Calculated properties

low-density a-InGaZnO4 (ρ = 4.75 g/cm³), Zn atom (neighbours O at 1.85, 1.89 and 1.90 Å; nearest metal Ga at 2.88 Å; 2.46 Å from the defect) at an O vacancy (charge +2; the missing O was bonded to 1 In, 1 Ga and 1 Zn; nearest metals In at 2.4 Å, Zn at 2.5 Å, Ga at 3.0 Å, Ga at 3.4 Å and Zn at 3.8 Å) / HSE06 on r2SCAN geometries (remark: such values missed their lab check; a learned potential made the glass; includes a lasting rearrangement of the glass) / ⁶⁷Zn quadrupolar coupling constant C_Q 54.4 MHz / asymmetry η_Q of the quadrupole coupling tensor 0.17